Simulation summary

PdP2S6 (C2, No. 5), 2D form, 3 layers by rVV10 => me* 0.56 mₑ
Bi2O2Se(100) surface (C2/c, No. 15), 16.5 Å film by HISS+SOC => ionization potential (IP) 5.2 eV; vs experiment: Bi2O2Se (I4/mmm): ionisation energy = 5.1 eV (n-type, valence band level)
GaAl4P4As (Cm), neutral Al-on-P antisite (site 2 of 4), 30-atom cell, from the pure elements by SevenNet-0 (machine-learned potential) => E_form 2.8 eV
SrPdGe3 (I4mm, No. 107), neutral strontium-site vacancy, 25-atom cell by LDA => density of electronic states g(E) within roughly 0.4 eV on either side of the Fermi level 0.383 states/eV per atom